Simulation summary

Q: What does r2SCAN+rVV10 give for an inhibitor layer of 1-hexene (bound by BuCHCH2 → C6H11* + ½ H2) on bare TiN(100) (1.78 nm² cell, 0.6 molecules per nm²) (remark: this layer may not form)?
A: The mean carbon-titanium bond length to the surface is 2.43 Å, the average Bader charge on each molecule's largest adsorbed fragment is -0.61 e and the difference in cell dipole moment, inhibited minus uninhibited surface (positive if its positive end points outward) is -0.11 e Å.